DFT results

With r²SCAN, we obtain for O_i in a-In-Ga-O (In:Ga = 1:2) (site average, EF at the conduction-band edge, referenced to ½O₂) (remark: a learned potential made the glass; not checked against measurements, and a related check on crystals missed) a formation energy of the defect in the 0 charge state of 0.88 eV and a formation energy of the defect in the -2 charge state of -1.23 eV. Calculations on gaseous TaMeCl2 (name: dichloro(methyl)tantalum) with ωB97M-V//ωB97X-D3(BJ) (remark: a ground state's spin is unsure) yield a Ta 5d character of the orbital vacated on vertical ionization of 87 %, a Cl 3p character of the orbital vacated on vertical ionization of 4 %, a H 1s character of the orbital vacated on vertical ionization of 4 % and a √⟨r²⟩ of the orbital emptied upon vertical ionization of 1.4 angstrom. Calculations on the reaction of liquid water with Si(GeH₃)₂(OH)-H (a cluster model of SiGe) that breaks the Si-H bond (associative reaction in pure water with 3 more waters included explicitly) with ωB97M-V/C-PCM//B3LYP-D4 (remark: this method missed its lab check) yield an activation free energy at 25 °C (largest rise from the reactants or any earlier minimum) of 108.9 kJ mol⁻¹ and a log10 of the Eyring rate constant per bond (s⁻¹) in pure water at 25 °C of -6.3. Calculations on the gas-phase dissociation InMe3(py) → InMe3 + pyridine (py: pyridine) with ωB97M-V//ωB97X-D3(BJ) (remark: not checked against measurements) yield a bond dissociation energy at 0 K of 0.73 eV. With rev-vdW-DF2//r²SCAN+rVV10, we obtain for the reaction Si-H* + SiHCl3 → Si-SiHCl2* + HCl on (110) face of silicon in which every outermost atom carries one hydrogen atom (supercell area of 1.25 nm²) (remark: not checked against measurements) an E(adsorbed products) − E(separated reactants) of 0.49 eV, an overall reaction energy, separated reactants to separated products of 0.71 eV, a ΔE_rxn (separated reactants → separated products, surface annealed) of 0.61 eV and an E_des of the gaseous product of 0.22 eV. Calculations on W₂CoB₂ (tungsten cobalt boride) (space group Immm) with RPBE (remark: not checked against measurements) yield a ballistic-limit conductance per cross-sectional area, current crossing the (001) plane of 0.532 ×10¹⁵ S/m², a ballistic-limit conductance per cross-sectional area, current crossing the (100) plane of 0.691 ×10¹⁵ S/m², a ballistic-limit conductance per cross-sectional area, current crossing the (010) plane of 0.781 ×10¹⁵ S/m², a ballistic-limit conductance per cross-sectional area, current crossing the (110) plane of 0.711 ×10¹⁵ S/m², a ballistic-limit conductance per cross-sectional area, current crossing the (101) plane of 0.666 ×10¹⁵ S/m² and a ballistic-limit conductance per cross-sectional area, current crossing the (011) plane of 0.720 ×10¹⁵ S/m². Calculations on a W atom (bonded to 5 Cl, and to Ni of the surface) of intact adsorbed WCl5 on bare NiAl(110) (coverage 1.08 per nm²) with r²SCAN ΔSCF on r²SCAN+rVV10 geometries (remark: its lab check passed, but had no case like this; its calibration, in a metal, may not carry over; about the mean of a spin-split line; may include a change of magnetic state; less sure for a transition metal in a compound) yield a W 4f7/2 BE (vs. EF, one-point calibration to experiment) of 32.09 eV. With binary-encounter-Bethe (BEB) theory on Hartree-Fock orbitals with an ωB97M-V threshold, we obtain for gaseous CF2I2 (name: difluorodiiodomethane) (remark: not checked against measurements) a total electron-impact ionization cross section at the peak of 12.6 Å² and a peak position of the electron-impact ionization cross section of 68 eV. With transition-state theory on ωB97M-V//r²SCAN+rVV10, we obtain for the reaction Ru(tmm)(CO)3 → Ru(tmm)(CO)2* + CO (Ru(tmm)(CO)3 = tricarbonyl(trimethylenemethane)ruthenium) at a full inhibitor layer of (3-aminopropyl)triethoxysilane (bound by APTES + H* → SiC7H18NO2* + C2H6O; 1.4 per nm²), less one molecule per cell, on amorphous SiO₂ with 4.1 OH/nm² (cell footprint 1.45 nm², gas pressure set to 10 Pa) (remark: not checked against measurements; one patch of a glass that a learned potential made; the slab has a lower form; with estimated vibrations) a base-10 logarithm of the per-site net rate in s⁻¹ at 150 °C, assuming no competing reactions of -13.5, a base-10 logarithm of the per-site net rate in s⁻¹ at 250 °C, assuming no competing reactions of -11.3 and a base-10 logarithm of the per-site net rate in s⁻¹ at 350 °C, assuming no competing reactions of -9.7. With r²SCAN+rVV10, we obtain for a gain peak (mostly the antisymmetric C-H stretch of CH3 bonded to N) in the infrared difference spectrum (after less before, reacting groups only, field normal to the surface, 20 cm-1 line width) of the step Ge-H* + SiMe3(NMe2) → Ge-NMe2* + SiHMe3 on H-passivated Ge(100)-2×1 surface made up of H–Ge–Ge–H dimers (simulation cell of 1.3 nm²) (remark: not checked against measurements; this method's intensities are noisy on Si and Ge, and weak ones by twofold or more; the product may have lower forms) an IR intensity gain per cell, expressed as a single line of equal peak height of 15 km/mol. With ωB97M-V//ωB97X-D3(BJ), we obtain for the gas-phase dissociation SiH3(nBu) → SiH3 + nBu (remark: not checked against measurements) a bond dissociation energy at 0 K of 3.66 eV. With GGA-PBEsol, we obtain for SrTiO₃ (perovskite, 8 f.u. cell, 6 Y in place of Sr, 6 Al in place of Ti) (single SQS, zero stress, space group Pm, pseudocubic axes a ≤ b ≤ c) (remark: the same calculation in PBEsol on the r2SCAN+rVV10 structure missed its lab check) an ion-clamped dielectric constant in the a direction of 4.62, a high-frequency dielectric constant along b of 4.68 and a cc component of the high-frequency dielectric tensor ε∞ of 4.56.